1. TaN [P-62m], ε-phase structure, in tension along [10-10], other stresses relaxed: DFT (r2SCAN) strain perpendicular to both the pulling direction and [-12-10] at 15% axial extension -1.6 %, strain perpendicular to both the pulling direction and [-12-10] at 17.5% axial extension -1.7 %, strain perpendicular to both the pulling direction and [-12-10] at 20% axial extension -1.9 %, strain perpendicular to both the pulling direction and [-12-10] at 22.5% axial extension -2.0 %, strain perpendicular to both the pulling direction and [-12-10] at 25% axial extension -2.2 %
2. an O vacancy with added H near the interface of SiO2 on Si(001), 5.3 Å into the amorphous SiO2 from interface 1: HISS (remark: one site in one model; shallow levels aren't counted) most stable defect charge state with the Fermi energy at the top of the silicon valence band 1 e, thermodynamically stable charge state for EF at the Si CBM 0.00 e
3. amorphous In-Ga oxide (In:Ga = 1:1), Ga atom (neighbours O at 1.79, 1.87, 1.87 and 2.00 Å; nearest metal In at 3.01 Å; 2.3 Å from the defect) at an O vacancy (charge +2; the missing O was bonded to 1 In and 3 Ga; nearest metals Ga at 2.2 Å, Ga at 2.3 Å, Ga at 2.3 Å, In at 2.7 Å and Ga at 3.0 Å): LAK on r²SCAN geometries (remark: such values missed their lab check; a learned potential made the glass) nuclear quadrupole coupling constant C_Q of ⁷¹Ga 36.0 MHz, asymmetry parameter η of the electric field gradient tensor 0.59
4. Mo((CH₃)₃CN)2(N(CH₃)₂)2/Si₂H₆ thermal ALD process for Mo on Mo(111), doses: 10 Pa for 2 s then 100 Pa for 10 s, with 5 s purges: a mean-field microkinetic model on rev-vdW-DF2 (worse than guessing on published processes) (remark: this model missed its lab check; the model has no sink for the precursor's carbon, so any that stays limits growth; no growth of Mo, with solid Si3N4 favoured; that may be false, as this functional puts deposition too far uphill) net Mo GPC at 100 °C 0.00 atoms/nm², net Mo GPC at 200 °C 0.0056 atoms/nm²
5. Ge•(Si₂Ge) dangling bond near the relaxed Si₀.₅Ge₀.₅(001)/SiO₂ boundary, 0.5 Å into the Si0.5Ge0.5 from interface 2, total charge 0, reaction: Ge• + HF → Ge-F + H: HISS (remark: one path at one site in one model; not checked against measurements) E(separated products) − E(separated reactants) 1.07 eV
6. single Zr adatom on bare α-quartz SiO₂(0001), closed by siloxane bridges: DFT (PBEsol) (remark: the same calculation in r2SCAN+rVV10 missed its lab check on metal adatoms) E_ads (vs. isolated atom, negative = bound) -0.491 eV
7. wurtzite AlN, calcium replacing aluminum adjacent to an aluminum vacancy (Ca_{Al}–V_{Al}), net spin 1 μB at charge -1 and 2 μB at charge -2, in a metastable form at charge -1: DFT (r2SCAN) (remark: may be a broken-symmetry spin state; the pair isn't bound at some charges) generalised configuration coordinate offset ΔQ between the -1 and -2 charge states 1.21 amu^½ Å, maximum ionic displacement between the -1 and -2 charge states 0.10 Å
8. clean Cu(111), C atom (bonded to 3 H and C; one of 2 alike) of intact adsorbed SiH3(NEt2), coverage 1.14 per nm²: r²SCAN on r²SCAN+rVV10 geometries C Bader charge (ground state) -0.01 e, initial-state C 1s CLS range over like atoms (max − min) 0.08 eV
9. GaAs (001) (clean, c(4x4) beta reconstruction), reaction AsH2C(CH3)3(g) → AsHC(CH3)3* + H* (dissociative adsorption) at the two atoms of one dimer (bare As and bare As), the dimer is the middle one of its block, 1.28 nm² cell: r²SCAN+rVV10 R(As-As) in the transition-state geometry, new bond 2.75 Å, transition-state interatomic distance of the H–As bond made in the reaction 1.79 Å, R(As-H) in the transition-state geometry, bond broken 1.94 Å, lower limit of the transition-state imaginary frequency 312 cm-1
10. near-surface F diffusion into the Si-terminated Mo₃Si(110) slab, the most weakly bound atom of an adsorbed layer of 10.3 F atoms/nm² (7 per cell), with the others left on the surface, from its most stable site on the surface to that up to 2.15 Å deep: BEEF-vdW on rescaled rev-vdW-DF2 geometries (remark: not checked against measurements; metastable, as a structure with another adatom moved lies lower; the saddle leads to a state with another adatom moved) ZPE-uncorrected overall barrier 5.13 eV
11. amine-functionalized monoclinic HfO₂(001) bearing 3.8 bridging NH₂ and 3.8 bridging OH groups per square nanometer, N atom (in C8H25N4Sn; bonded to 2 C and Sn; one of 2 alike) of reacted Sn(NMe2)4 (turned into C8H25N4Sn (with H from the slab, on Hf and N)), coverage 0.95 per nm²: r²SCAN on r²SCAN+rVV10 geometries (remark: the surface is metastable, as it has a lower form; other products may be lower) N Bader charge (ground state) -1.28 e, Bader charge on N in the core-hole state, including the charge of the hole -1.20 e, adsorbate Bader electron gain in the core-hole state (overstates charge transfer) 0.16, initial-state N 1s CLS range over like atoms (max − min) 0.29 eV
12. NbSi₂ [P6₂22], manganese replacing silicon (Mn_{Si}), rich limits set by the pure elements or spontaneous vacancies, ignoring other compounds: PBEsol on r²SCAN geometries (remark: not checked against measurements) solution energy of Mn under Nb-rich conditions, relative to bulk Mn 0.78 eV, solution energy of Mn under Si-rich conditions, relative to bulk Mn 1.77 eV
13. reaction of Co(acac)3* with O* on Co(0001) to give Co(CH₃C(O)CHC(CH₂)O)(acac)2* and OH*, acac: acetylacetonate: RPBE//rev-vdW-DF2 (remark: this method puts whole depositions too far uphill) energy of reaction with all species adsorbed separately 0.14 eV
14. amorphous In-Zn oxide (In:Zn = 2:1), O atom (bonded to 2 In and 1 Zn at 1.93 to 2.14 Å), defect-free, quenched sample 3: HSE06 on r²SCAN geometries (remark: such values missed their lab check; a learned potential made the glass) ¹⁷O quadrupole coupling constant (C_Q) 5.16 MHz
15. V_N–Cl complex near the Si(001)/Si₃N₄ interface, 0.1 Å into the Si from interface 1: TASK (remark: one site in one model; one charge is only metastable; includes a wider rearrangement of the stack; the same calculation in HSE06 missed its lab check) ε(-1/-2) − E_VBM, Si 1.39 eV
16. ZrO₂(-111) (monoclinic, fluorinated surface, 18.0 F/nm²), ligand transfer F* + TiCl4 → Cl* + TiFCl3, which hands Cl to a top Zr atom (originally bonded to 5 F and 3 O; already with 1 Cl in place of as many F), 1.33 nm² cell: HSE06-D3(BJ)//r²SCAN+rVV10 (remark: not checked against measurements; the starting surface has a lower form; the surface is metastable, as it has a lower form) energy of the deepest minimum found relative to the separated reactants -1.33 eV
17. H at an O vacancy near the interface of SiO₂ with Si-strained Si₀.₇₅Ge₀.₂₅(001), 5.6 Å into the amorphous SiO2 from interface 1: DFT (r2SCAN) (remark: one site in one model; this method missed its lab check) Si-H bond length, charge state +1 1.469 Å, harmonic ν(Si-H) at charge state +1 2287 cm-1, anharmonic Si–H stretching frequency, charge state +1 2221 cm-1, Si-D stretch frequency in the harmonic approximation, charge state +1 1646 cm-1, Si-D stretch frequency including anharmonicity, defect charge +1 1611 cm-1
18. a-InGaZnO (In:Ga:Zn = 1:1:2), O atom (bonded to 1 Ga and 3 Zn; 3.16 Å from the defect) at an O vacancy with one H 3.7 Å away (charge -1; as H on metal; the missing O was bonded to 2 Ga and 1 Zn; the metals nearest to the vacant site are Zn at 1.4 Å, In at 1.9 Å, Zn at 2.3 Å, Ga at 3.0 Å and Zn at 3.3 Å): DFT (r2SCAN) (remark: such values missed their lab check; a learned potential made the glass; metals trap two of the electrons, and in HSE06 such forms are almost never as stable as charge +1) ¹⁷O quadrupole coupling constant (C_Q) -3.65 MHz, asymmetry parameter η of the electric field gradient tensor 0.25
19. adsorbate-free GaN(10-10), ordered monolayer of the sulfonic acid C10H5F17O3S (R-SO3H → RSO3* + H*, R = 1H,1H,2H,2H-perfluorodecyl, H* on a surface anion), 3.04 molecules per nm², 1 per cell: rev-vdW-DF2 (remark: this kind of calculation missed its lab check) SAM thickness (uncoated surface's top atom to molecules' top atom, H atoms excluded) 13.6 Å
20. a-In-Ga-O (cation ratio In:Ga = 1:2), H atom (of a hydroxyl; nearest O at 0.994 and 1.71 Å; its O has Ga at 2.02 Å (which has 6 O), In at 2.26 Å (5 O), In at 2.35 Å (7 O)) at interstitial H (charge -1; as a hydroxyl; nearest metals Ga at 2.3 Å, Ga at 2.5 Å, In at 2.5 Å, Ga at 2.9 Å and In at 3.0 Å): HSE06 on r²SCAN geometries (remark: such values missed their lab check, which had only other elements; a learned potential made the glass; metals trap two of the electrons, and in HSE06 such forms are almost never as stable as charge +1; includes a lasting rearrangement of the glass) ²H C_Q 0.208 MHz, asymmetry parameter η of the electric field gradient tensor 0.07
21. rearranged form of bare β-Si3N4(0001), one impact of a neutral 25 eV N atom, incident along the normal, aimed at a point 0.1 Å from the highest Si atom, on a line that passes 0.10 Å from Si 0.6 Å below the top and 1.66 Å from N at the top, slab at 0 K, depths below the host's highest atom, negative above it: r²SCAN molecular dynamics (remark: one trajectory, not a mean) Ek(slab) after 26.6 fs 12.14 eV, Ek(slab) after 36.4 fs 5.96 eV, Ek(slab) after 45.6 fs 4.60 eV, Ek(slab) after 85.8 fs 6.50 eV, Ek(slab) after 208.7 fs 6.36 eV
22. gaseous MnCp(CO)2(NH3)⁺, doublet, cation of: amminedicarbonyl(cyclopentadienyl)manganese: ωB97X-D3(BJ) shortest distance from the central manganese atom to a ligand carbon atom 1.883 Å, largest Mn–C separation between centre and ligand 2.170 Å, internuclear separation R(Mn–N) 2.072 Å, C–Mn–C interatomic angle 87 degrees, C–Mn–Cg angle (Cg = Cp ring centroid) 122 degrees, C–Mn–N angle 95 degrees
23. SiH₃SiHSiH₃ on Si-terminated NiSi₂(111) with 5.2 preadsorbed CH₂CHCH₂ per nm², 1.15 nm² cell: optB88-vdW//rev-vdW-DF2 (remark: the same calculation in rev-vdW-DF2 missed its lab check on clean surfaces; the surface itself rearranges; the layer has a lower arrangement that the search missed; the search may have missed a lower arrangement of the layer) ΔE_form (ref. SiH₄(g) and H₂(g)) 0.60 eV, E_ads − E_ads(clean surface), positive if weaker 1.49 eV
24. single adatom of In at a step of type A (square microfacet) on Ir(111): transition-state theory on RPBE with r²SCAN+rVV10's prefactor (remark: the same calculation in r2SCAN+rVV10 missed its lab check on barriers) jump rate per path parallel to the step at its foot, 25 °C 250000 s⁻¹, jump rate per path parallel to the step at its foot, 100 °C 6.7e+06 s⁻¹, jump rate per path parallel to the step at its foot, 250 °C 2.8e+08 s⁻¹, jump rate per path parallel to the step at its foot, 400 °C 2.3e+09 s⁻¹